Computed values

Crystal & Symmetry & System & Theory & Remark & net magnetic moment μ [μB per atom] \\
\hline
SrMnSb$_2$ & P4/nmm & (101) surface plane, slab thickness = 4.1 Å & HSEsol & not the ground state & 1.22 \\
Co$_5$Si & P4/mmm & (101) surface plane, slab thickness = 9.9 Å & rVV10 & - & 1.07 \\